DFT results

Sn3S4Se2 [No. 164], P-3m1 site ordering, fraction of unlike pairs = 33%
functional: PET-MAD-S 1.6+D3(BJ) (machine-learned potential)
energy relative to the P-3m1 ordering with 17% unlike pairs: 2.459 meV atom⁻¹

ordered GaTe0.25Se0.75 [No. 164], P-3m1 site ordering, fraction of unlike pairs = 0%
functional: HSE06
remark: doubtful: it includes the strain energy of another functional's geometry
energy relative to the P-3m1 ordering with 17% unlike pairs: -0.205 meV atom⁻¹